Simulation summary

ordered MgSn0.5Ge0.5P2 in I-4; r²SCAN; hole-polaron mass m_pol 0.60 mₑ
Ca2Mg2As2O in I4/mmm; r²SCAN; hole-polaron mass m_pol 0.66 mₑ
CsMgH3 in R-3m; r²SCAN; hole-polaron mass m_pol 2.5 mₑ
Ga2SeS2 in Cc; r²SCAN; hole-polaron mass m_pol 2.2 mₑ
β-vanadyl phosphate; r²SCAN; hole-polaron mass m_pol 8.8 mₑ
Cu2ZnGeSe2S2 in Fmm2; r²SCAN; hole-polaron mass m_pol 0.46 mₑ
KZnAs in P63/mmc; r²SCAN+rVV10 and r²SCAN; hole-polaron mass m_pol 0.43 mₑ
Ti2Ni2InBi in I-42d; r²SCAN; hole-polaron mass m_pol 1.4 mₑ
Mg2CoH5 (magnesium cobalt hydride) in P4/nmm; r²SCAN; hole-polaron mass m_pol 3.8 mₑ
1T-HfS2 in P-3m1; r²SCAN+rVV10 and r²SCAN; hole-polaron mass m_pol 1.3 mₑ
hexagonal perovskite Ba3MgSb2O9; r²SCAN; hole-polaron mass m_pol 6.4 mₑ
La2SiO4Te in Pbcm; r²SCAN; hole-polaron mass m_pol 2.5 mₑ
TlBS2 in R-3m; r²SCAN; hole-polaron mass m_pol 3.2 mₑ
Cu2MgO4 in I41/a; r²SCAN; hole-polaron mass m_pol 5.7 mₑ
TiNbSbO6 in P-1; r²SCAN; hole-polaron mass m_pol 3.1 mₑ
MgGa2TiO6 in R3; r²SCAN; hole-polaron mass m_pol 12 mₑ
HfSiO4 in I41/amd; r²SCAN; hole-polaron mass m_pol 8.9 mₑ
CaUO4 (calcium uranate) in R-3m; r²SCAN; hole-polaron mass m_pol 4.0 mₑ
Ag2SiO3 in P212121; r²SCAN; hole-polaron mass m_pol 8.0 mₑ
Ca4BiNTe in Cmcm; r²SCAN+rVV10 and r²SCAN; hole-polaron mass m_pol 0.44 mₑ
ordered CuGa0.5Al0.5Te2 in I-4; r²SCAN+rVV10 and r²SCAN; hole-polaron mass m_pol 0.47 mₑ
Al2Te2Se in Imm2; r²SCAN+rVV10 and r²SCAN; hole-polaron mass m_pol 1.3 mₑ
ZnInON in Pca21; r²SCAN; hole-polaron mass m_pol 2.9 mₑ
chalcopyrite MgSnP2; r²SCAN; hole-polaron mass m_pol 0.61 mₑ
wurtzite-stannite Cu2HgGeS4 in Pmn21; r²SCAN; hole-polaron mass m_pol 0.84 mₑ
MgSnAsP in I212121; r²SCAN+rVV10 and r²SCAN; hole-polaron mass m_pol 0.55 mₑ
CuAlSnSe4 in I-4; r²SCAN+rVV10 and r²SCAN; hole-polaron mass m_pol 0.90 mₑ
BaSr2CaSb2O in I4mm; r²SCAN+rVV10 and r²SCAN; hole-polaron mass m_pol 0.48 mₑ
La2ScGaO6 in P21/c; r²SCAN; hole-polaron mass m_pol 3.1 mₑ
ordered AgGaTe1.5Se0.5 in C2; r²SCAN+rVV10 and r²SCAN; hole-polaron mass m_pol 0.28 mₑ
MgZnSn2As4 in I-4; r²SCAN+rVV10 and r²SCAN; hole-polaron mass m_pol 0.43 mₑ
La2ScInO6 in P21/c; r²SCAN; hole-polaron mass m_pol 2.7 mₑ